Calculated properties

compound	space group	theory	result
Zr24IrO47	P1	PBEsol	net spin moment 0.00 μB/atom
In8SeS5Cl6	Cm	r2SCAN+rVV10	E_f -0.92 eV atom⁻¹